Crystal, Symmetry, Theory, Unscreened plasma energy of free electrons [eV], Least unscreened plasma energy over polarisations [eV], Plasmonic quality −ε1/ε2 at 633 nm, Sunlight absorbed by an opaque piece [%], Daylight through a 10 nm film [%], Width of hyperbolic range [eV]
PtAg4Au3, C2/m, r²SCAN, 7.21, 6.74, 1.1, 26, 39, 0.00